Computed values

At the HSEsol level, PbTiO₃ in P4mm shows a calculated electronic band gap of 2.68 eV.
At the DFT (PBEsol) level, HfZr₂NbO₈ in P4̄m2 (under 12 GPa pressure) shows a calculated electronic band gap of 0.00 eV.
At the DFT (r2SCAN) level, Ag₂CuSn in Pmm2 (-1% strain applied along the [001] axis) shows a calculated electronic band gap of 0.00 eV.
At the hybrid DFT (HSE06) level, cubic perovskite CsMgF₃ shows a calculated electronic band gap of 8.98 eV.